{"compound": "UPd4Sn", "space_group": "F-43m", "method": "PBEsol+SOC", "remark": "doubtful: the cells may be in different spin or electronic states, so their differences needn't come from the stated change", "electronic DOS in a window of about ±0.2 eV centered on the Fermi energy [states/eV per atom]": 1.923}
{"compound": "InPt6Pd2", "space_group": "Imm2", "method": "TASK", "electronic DOS in a window of about ±0.2 eV centered on the Fermi energy [states/eV per atom]": 0.940}
{"compound": "CuV", "space_group": "P4/mmm", "method": "PBEsol", "electronic DOS in a window of about ±0.2 eV centered on the Fermi energy [states/eV per atom]": 1.135, "mean magnitude of the group velocity on the Fermi surface [10⁵ m/s]": 3.976, "modulus of rigidity (Hill average) [GPa]": 47.41, "isotropic Young's modulus in the Voigt–Reuss–Hill (VRH) scheme [GPa]": 131.2, "C11 [GPa]": 330.0, "C12 [GPa]": 66.55}
{"compound": "3R-NbS2", "system": "+3% uniaxial strain along [11-20]", "method": "rev-vdW-DF2", "remark": "doubtful: the average over energy may be far from the value at the Fermi level itself, and can even change the other way", "electronic DOS in a window of about ±0.2 eV centered on the Fermi energy [states/eV per atom]": 0.938}
{"compound": "V4WIr5", "space_group": "P4/mmm", "method": "PBEsol", "electronic DOS in a window of about ±0.2 eV centered on the Fermi energy [states/eV per atom]": 0.977}
{"compound": "Cu4AgPt3", "space_group": "Pmm2", "system": "-1% uniaxial strain along [010]", "method": "r²SCAN+D3(BJ)-ATM", "electronic DOS in a window of about ±0.2 eV centered on the Fermi energy [states/eV per atom]": 0.446, "E(ε) − E(0) [meV per atom]": 0.256, "applied uniaxial stress (σ > 0 for tension) [GPa]": -0.655}
{"compound": "SnTi3", "space_group": "Pm-3m", "system": "+0.8% biaxial strain in the (001) plane", "method": "vdW-DF2", "remark": "doubtful: the average over energy may be far from the value at the Fermi level itself, and can even change the other way", "electronic DOS in a window of about ±0.2 eV centered on the Fermi energy [states/eV per atom]": 1.659}
{"compound": "PdLa2As2", "space_group": "P6_3/mmc", "system": "at 0.5 GPa", "method": "AM05", "electronic DOS in a window of about ±0.2 eV centered on the Fermi energy [states/eV per atom]": 0.229}
{"compound": "MnPt7", "space_group": "I4/mmm", "method": "LDA (VWN)", "electronic DOS in a window of about ±0.2 eV centered on the Fermi energy [states/eV per atom]": 1.167, "spin polarization ratio near the Fermi energy [%]": 24.70, "largest atomic spin magnetic moment [μ_B]": 3.552}
{"compound": "AlRh3", "space_group": "Pmmn", "method": "PBEsol", "electronic DOS in a window of about ±0.2 eV centered on the Fermi energy [states/eV per atom]": 0.878}
{"compound": "Sn4C2TeSe", "space_group": "P-6m2", "method": "PBEsol", "electronic DOS in a window of about ±0.2 eV centered on the Fermi energy [states/eV per atom]": 0.409, "modulus of rigidity (Hill average) [GPa]": 31.18, "isotropic Young's modulus in the Voigt–Reuss–Hill (VRH) scheme [GPa]": 83.12, "C11 [GPa]": 112.9, "C12 [GPa]": 53.41, "C13 [GPa]": 75.41}
{"compound": "SnTiS2Se2", "space_group": "C2/m", "system": "-0.8% biaxial strain in the (100) plane", "method": "HSE06", "electronic DOS in a window of about ±0.2 eV centered on the Fermi energy [states/eV per atom]": 0.104}
{"compound": "Ga3PdAgRhY3", "space_group": "P-6", "system": "+1.5% uniaxial strain along [11-20], other dimensions held", "method": "r2SCAN", "electronic DOS in a window of about ±0.2 eV centered on the Fermi energy [states/eV per atom]": 0.762, "E(ε) − E(0) [meV per atom]": 1.883, "applied uniaxial stress (σ > 0 for tension) [GPa]": 1.897}
{"compound": "Ni4LaCaAs4", "space_group": "P4/mmm", "method": "WC", "electronic DOS in a window of about ±0.2 eV centered on the Fermi energy [states/eV per atom]": 0.539}
{"compound": "VO2", "space_group": "Fm-3m", "system": "on the lattice of WO2", "method": "r2SCAN", "electronic DOS in a window of about ±0.2 eV centered on the Fermi energy [states/eV per atom]": 0.796, "mean magnitude of the group velocity on the Fermi surface [10⁵ m/s]": 1.364, "spin polarization ratio near the Fermi energy [%]": 99.87, "modulus of rigidity (Hill average) [GPa]": 79.39, "isotropic Young's modulus in the Voigt–Reuss–Hill (VRH) scheme [GPa]": 202.2, "C11 [GPa]": 438.7}
{"compound": "Ag3Sr", "space_group": "R-3m", "method": "PBEsol", "electronic DOS in a window of about ±0.2 eV centered on the Fermi energy [states/eV per atom]": 0.366, "mean magnitude of the group velocity on the Fermi surface [10⁵ m/s]": 8.288}